DFT-PBEsol predicts that a tetragonal Zr2AuAg(110) slab (space group #123) (8.6 Å thick film) has an E_surf of 1.58 J m⁻².